crystal, space group, system, functional, result
ordered Al₀.₇₅Ga₀.₂₅O, C2, (001) plane strained biaxially by -1%, HSE06 hybrid DFT, calculated minimum direct energy gap 3.633 eV; median optical transition energy 8.671 eV; strain energy 2.901 meV/atom; mean in-plane stress σ_∥ (positive = tensile) -3.376 GPa
NaHg2GaS4, I-42m, on the lattice of AgHg2GaS4, GGA-PBEsol, calculated minimum direct energy gap 0.948 eV